Ir(111) surface with a 1/4 ML (2×2) oxygen overlayer in fcc hollow sites, O atom (in C6H15O3Si; bonded to C and Si, and to Ir of the surface) of reacted Si(OEt)4 (split into C6H15O3Si (on Ir and O) and C2H5O (on Ir)), adsorption density 0.98 nm⁻²
functional: RPBE ΔSCF on r²SCAN+rVV10 geometries
remark: not checked against measurements; other products may be lower
core-level O 1s binding-energy shift (relative to O bonded to C and Si in gaseous Si(OEt)4, after adding the adsorbate-free surface's work function): -0.15 eV

clean Mo(110) surface, W atom (in C5O5W; bonded to 5 C, and to 2 Mo of the surface) of the adsorbed product of the step W(CO)6 → W(CO)5* + CO*, adsorption density 0.89 nm⁻²
functional: r²SCAN on r²SCAN+rVV10 geometries
remark: the product may have lower forms
Q$_{Bader}$ of W (ground state): 1.31 e
Q$_{Bader}$ of W (final state, incl. core-hole charge): 0.90 e
adsorbate's uptake of Bader electrons in response to core ionisation (overstates the charge transfer): 1.06

H solute at the (11$\bar{2}$1)[1$\bar{1}$00] symmetrical tilt grain boundary in hcp Ru, 1 solute atom per 0.84 nm²
functional: RPBE
remark: the same calculation in r2SCAN missed its lab check
energy change on moving the solute from an interstitial site in bulk Ru to the most stable segregation site: 0.01 eV

stack of two WSSe monolayers with opposing dipoles (Se-W-S/S-W-Se) in the AbA BcB arrangement, stacking read from the bottom up, capitals denote anions, electrostatically doped in a symmetric double-gate geometry, carrier temperature 300 K, ions clamped
functional: rev-vdW-DF2 with spin-orbit coupling
remark: not checked against measurements
share of the doped holes in layer 1 from the bottom at p$_{2D}$ = 3×10¹³ cm⁻²: 0.47
share of the doped holes in layer 2 from the bottom at p$_{2D}$ = 3×10¹³ cm⁻²: 0.53
share of the doped holes in layer 1 from the bottom at p$_{2D}$ = 1×10¹³ cm⁻²: 0.47
share of the doped holes in layer 2 from the bottom at p$_{2D}$ = 1×10¹³ cm⁻²: 0.53
share of the doped holes in layer 1 from the bottom at p$_{2D}$ = 0.3×10¹³ cm⁻²: 0.47
share of the doped holes in layer 2 from the bottom at p$_{2D}$ = 0.3×10¹³ cm⁻²: 0.53

O interstitial in amorphous InGaZnO$_{4}$, at a site where it rests at charge 0 as a peroxide ion, with O bonded to Ga at 1.88 Å, Zn at 1.98 Å, and O bonded to Zn at 2.02 Å, In at 2.45 Å, Fermi level at the conduction band minimum, against ½O2
functional: DFT-HSE06
remark: a learned potential made the glass; not checked against measurements, and a related check on crystals missed; a single hole may be bound too weakly; one site in one model; includes a lasting rearrangement of the glass
ΔE$_{f}$ (charge -1): 0.07 eV

amorphous Si$_{3}$N$_{4}$ film surface with NH$_{2}$ and NH site densities of 4.3 and 4.3 nm⁻², respectively, reaction N-H* + benzaldehyde → N-(benzaldehyde·H)*, 1.16 nm² periodic slab, gas held at 10 Pa
functional: transition-state theory on r²SCAN+rVV10
remark: this method missed its lab check on sticking probabilities; its edge-sharing tetrahedra may be unusually reactive; one patch of a glass that a learned potential made; the slab has a lower form
Arrhenius activation energy for reaction from the adsorbed state (250 °C): 0.98 eV
log10 of the prefactor of the reaction from the adsorbed state in s⁻¹ at 250 °C: 9.9
log10 k$_{fwd}$ (k$_{fwd}$ in s⁻¹, adsorbed reactant) at 250 °C: 0.5
decadic logarithm of the reverse reaction rate constant, k in s⁻¹, at 250 °C: 1.0
log10 of the forward rate per site in s⁻¹ at 250 °C, ignoring the reverse reaction: -5.5

the aqueous equilibrium [SbCl4(H2O)]⁻ + Cl⁻ ⇌ [SbCl5]²⁻ + H2O
functional: PBE0-D3(BJ)/SMD//B3LYP-D4 with 12 explicit outer waters
remark: the same calculation in ωB97M-V/SMD missed its lab check; the method's mean absolute error on like measurements is 2.2 log units
lg K for complex formation at 25 °C: -1.5

aq. HO$_{2}$⁻ oxidation of SiH(SiH$_{3}$)(OH)-SiH$_{3}$ (Si-Si bond, Si cluster model), reactants plus 3 explicit H2O, etchant conc. 1 M, multistep oxidative route
functional: DLPNO-CCSD(T)/CBS//B3LYP-D4 plus ωB97M-V/SMD solvation
remark: this method missed its lab check
relative Gibbs energy of the pre-reactive complex (25 °C, separated reactants as zero): -15.1 kJ/mol
activation free energy from the separated reactants to the first transition state (Si–O bond formation) at 25 °C: 19.0 kJ/mol
ΔG of the adduct intermediate with respect to the separate reactants at 25 °C: 5.1 kJ/mol
Gibbs free energy change from the separate reactants to transition state 2 (Si–O bond formation, Si–Si and O–O bond rupture, H transfer) at 25 °C: 11.1 kJ/mol
free energy of the product complex with respect to the isolated reactants at 25 °C: -553.2 kJ/mol

rock salt Al0.67Sc0.33N with Y on 8.33% of the cation sites, stress-free, one quasi-random Al28Sc16Y4N48 cell
functional: DFT-r2SCAN
remark: not checked against measurements
a-axis length: 4.308 Å

the reaction RhCp(CO)2* → Rh(cyclo[CCHCHCHCH])(CO)2* + H* on Si-terminated MnP-type RhSi(011) (axes b < a < c)
functional: rev-vdW-DF2
length of the breaking C-H bond in the transition state: 1.63 Å
magnitude of the imaginary vibrational wavenumber at the saddle point, slab kept rigid: 701 cm-1
Q$_{ads}$^TS (Bader, net): -0.41 e
zero-point energy correction to the forward activation energy: -0.14 eV

Ga$_{2}$O$_{3}$ in the amorphous state, O atom (bonded to 2 Ga; to 3 Ga without the defect; 2.11 Å from the defect) at an O vacancy (charge +2; the missing O was bonded to 3 Ga; nearest metals Ga at 1.9 Å, Ga at 2.0 Å, Ga at 2.1 Å, Ga at 2.7 Å and Ga at 2.9 Å)
functional: DFT-r2SCAN
remark: not checked against measurements; a learned potential made the glass; without the cell's charged background, about 0.2 eV higher per unit of positive charge; with the core hole its sign may differ
initial-state O 1s binding energy relative to the average for oxygen in the defect-free film: -0.02 eV
O 1s binding energy shift in the initial-state approximation, relative to the same atom without the defect: 0.21 eV

clean (110) surface of RuAl, C atom (bonded to 2 C and 2 Co) of intact adsorbed dicobalt hexacarbonyl tert-butylacetylene, adsorption density 1.00 nm⁻²
functional: r²SCAN on r²SCAN+rVV10 geometries
remark: at best metastable, as a reacted form is lower
Q$_{Bader}$ of C (ground state): -0.17 e
Q$_{Bader}$ of C (final state, incl. core-hole charge): -1.18 e
adsorbate's uptake of Bader electrons in response to core ionisation (overstates the charge transfer): 0.90

gas-phase electron–NbH$_{4}$ collision process yielding the NbH$_{3}$⁺ fragment ion, a neutral H atom and 2 free electrons
functional: ωB97M-V//ωB97X-D3(BJ)
remark: not checked against measurements
0 K thermochemical threshold energy: 10.74 eV

gaseous AlMe(NHMe)⁺, singlet, cation of: methyl(methylamido)aluminium
functional: ωB97X-D3(BJ)
distance from the aluminum centre to a ligand carbon atom: 1.907 Å
d(Al–N): 1.717 Å
angle C-Al-N: 179 deg

OsOF$_{2}$⁻ formation by electron attachment to gas-phase OsOF$_{3}$ with loss of a neutral fluorine atom
functional: CCSD(T)//ωB97X-D3(BJ)
remark: not checked against measurements; some of this molecule's thresholds have a large triples correction
0 K thermochemical threshold energy: 1.19 eV

CO adsorbed on CO-covered Rh(111) (initial coverage 9.9 per nm²), simulation cell of 1.01 nm² in the surface plane
functional: rev-vdW-DF2
remark: this method missed its lab check on clean surfaces
chemisorption or physisorption energy (negative if bound): -1.53 eV
adsorption energy difference from the bare surface (positive if weaker): 0.57 eV

a-GaZnO (Ga:Zn = 1:5), O atom (bonded to 4 Zn; 2.83 Å from the defect) at an O vacancy (charge +2; the missing O was bonded to 4 Zn; nearest metals Zn at 1.9 Å, Zn at 2.4 Å, Zn at 2.7 Å, Zn at 2.8 Å and Ga at 3.1 Å)
functional: DFT-r2SCAN
remark: not checked against measurements; a learned potential made the glass; includes a lasting rearrangement of the glass; without the cell's charged background, about 0.2 eV higher per unit of positive charge; with the core hole its sign may differ
initial-state O 1s binding energy relative to the average for oxygen in the defect-free film: -0.25 eV
O 1s binding energy shift in the initial-state approximation, relative to the same atom without the defect: -0.21 eV

4H-SiC (#186), Si-site Co (Co$_{Si}$), 4H polytype, hexagonal silicon site, q = -2, 3 unpaired spins, without phonon-carrier scattering, defect density 1e20 cm⁻³
functional: HSE06 (partly with r²SCAN force constants) + T-matrix and Boltzmann transport
remark: the same calculation in r2SCAN missed its lab check on dopants that give free carriers; leaves out scattering by the defect's spin or reorientation; from a small supercell, whose images affect the defect strongly
mode-averaged phonon scattering rate at 2 THz due solely to defect-induced mass disorder: 0.094 ns⁻¹
mode-averaged phonon scattering rate at 3 THz due solely to defect-induced mass disorder: 0.56 ns⁻¹
mode-averaged phonon scattering rate at 4 THz due solely to defect-induced mass disorder: 2.3 ns⁻¹
mode-averaged phonon scattering rate at 6 THz due solely to defect-induced mass disorder: 30 ns⁻¹
mode-averaged phonon scattering rate at 8 THz due solely to defect-induced mass disorder: 110 ns⁻¹
mode-averaged phonon scattering rate at 12 THz due solely to defect-induced mass disorder: 49 ns⁻¹

Si-site vacancy at the Pd/Si-terminated surface of the Fe$_{2}$P-type Pd$_{2}$Si(11$\bar{2}$1) slab, surface atoms displaced to the lowest-energy structure found in the as-cut cell
functional: RPBE
remark: not checked against measurements; may depend on the cell's size; the crystal distorts easily, so it may depend on the cell
E$_{f}$^eff at 300 °C (relative to stoichiometric bulk): 0.69 eV

V_O in a-In-Zn-O (In:Zn = 5:1), 174-atom supercell, sample 3
functional: HISS
remark: a learned potential made the glass; not checked against measurements; corrected for the glass's own relaxation
long-range diffusion barrier relative to the most stable site, q = +2: 1.63 eV

decomposition of the OH adsorbate to H and O adatoms on tungsten (110)
functional: rev-vdW-DF2
length of the breaking O-H bond in the transition state: 1.16 Å
magnitude of the imaginary vibrational wavenumber at the saddle point, slab kept rigid: 1047 cm-1
Q$_{ads}$^TS (Bader, net): -0.86 e
zero-point energy correction to the forward activation energy: -0.17 eV

the gas-phase dissociative electron attachment e⁻ + RuO2F → RuO2 + F⁻
functional: r²SCAN-D4//ωB97X-D3(BJ)
remark: not checked against measurements
0 K thermochemical threshold energy: 1.41 eV

Si(001)-2×1 surface without adsorbates, band of the scissor of SbH2 bonded to Si (one mode per cell) at the reacting site after the step SbH3(g) → SbH2* + H* (at the two atoms of one dimer (bare Si and bare Si)), lateral cell size 2.4 nm²
functional: DFT-PBEsol
remark: the product may have lower forms
band position (harmonic approximation): 772 cm-1

SiCH3 on Co/Si-terminated CoSi(100) in the presence of preadsorbed oxygen (7.7 × 10¹⁴ atoms/cm²), supercell area of 1.17 nm²
functional: optB88-vdW//rev-vdW-DF2
remark: the same calculation in rev-vdW-DF2 missed its lab check on clean surfaces; the surface itself rearranges; the layer rearranges into a lower form than its reference
formation energy taking CH$_{4}$(g), SiH$_{4}$(g) and H$_{2}$(g) as reference states: -0.52 eV
adsorption energy difference from the bare surface (positive if weaker): -0.33 eV

H at the coincidence interface of Mo(110) with Ti-terminated TiN(111), one solute atom per 0.98 nm², matched at 14:13 surface cells, rotated by 0.8°, TiN strained by 0.2% and -2.7%
functional: DFT-r2SCAN
remark: not checked against measurements; an idealized interface, with no sites tried inside the TiN
free-surface segregation energy from an interstitial site in bulk Mo (negative if bound), solute on the TiN fracture surface: -1.93 eV

amorphous In-Ga-Zn-O (In:Ga:Zn = 1:3:2), O atom (of a hydroxyl; neighbours Zn at 2.08 Å (which has 5 O), In at 2.27 Å (6 O), In at 2.32 Å (6 O); H at 0.971 Å; 0.97 Å from the defect) at interstitial H (charge +1; as a hydroxyl; nearest metals Zn at 2.4 Å, In at 2.5 Å, In at 2.8 Å, Ga at 2.9 Å and Zn at 2.9 Å)
functional: HSE06 on r²SCAN geometries
remark: such values missed their lab check; a learned potential made the glass
¹⁷O quadrupole coupling constant (C_Q): -5.84 MHz
electric field gradient asymmetry parameter: 0.31

gaseous HiPr-amd⁺, doublet, cation of: N,N'-diisopropylacetamidine
functional: ωB97X-D3(BJ)
bond length r(N-H): 1.013 Å

reaction Co(EtCp)* → Co* + (EtCp)* on Al/Co-terminated CoAl(110)
functional: RPBE//rev-vdW-DF2
remark: this method puts whole depositions too far uphill; may include the slab's own magnetism; the program warned about an electronic state
reaction energy at infinite separation of the adsorbed species: 1.01 eV

substitutional defect Ni_Mo in an unsupported 2H-MoS$_{2}$ sheet one monolayer thick
functional: DFT-HSE06
remark: such sites, shapes and spins missed their lab check
nearest-neighbour Ni–S distance in charge state +1: 2.20 Å
net Bader charge of Ni in the +1 charge state: 0.53 e
nearest-neighbour Ni–S distance in charge state 0: 2.21 Å
net Bader charge of Ni in the 0 charge state: 0.55 e
overall spin moment when the charge is -1: 5 μ_B
nearest-neighbour Ni–S distance in charge state -1: 2.40 Å

gas-phase dissociative electron attachment e⁻ + GaMe2(NMe3) → GaMe(NMe3) + CH3⁻
functional: ωB97M-V//ωB97X-D3(BJ)
remark: not checked against measurements
0 K thermochemical threshold energy: 1.59 eV

amorphous SiO2 with 4.1 OH per nm², reaction O-H* + Hf(NO3)4 → O-Hf(NO3)3* + HNO3 at a full inhibitor layer of acetic acid (bound by AcOH + OH* → C2H3O2* + H2O; 3.4 per nm²), less one molecule per cell,, 1.45 nm² cell
functional: r²SCAN+rVV10
remark: not checked against measurements; one patch of a glass that a learned potential made; the slab has a lower form
E$_{TS}$ − E(separated reactants): -0.63 eV
ΔE‡ (from the adsorbed state): 0.86 eV
transition-state energy difference between the inhibited and uninhibited surfaces (inhibited − uninhibited, each at its best site): -0.13 eV
final-state energy with products adsorbed, relative to reactants at infinite separation: -0.66 eV
reaction energy including product desorption, relative to the separated reactants: -0.03 eV

h-BN (P63/mmc), vacancy of B, at the measured lattice, charge -2, spin 1/2, about Cs symmetry, nucleus: B with 3 N at 1.39 to 1.47 Å, 1.39 Å from the atom with the most spin, mean of 2 alike
functional: DD-PBE0 on HSE06 geometries
isotropic hyperfine parameter a for ¹¹B: -8.14 MHz
b(¹¹B) (A∥ = a + 2b): 3.37 MHz
boron-11 quadrupole coupling constant (QCC): 3.58 MHz
N↑ − N↓ in the atom's Voronoi cell: -0.005 electrons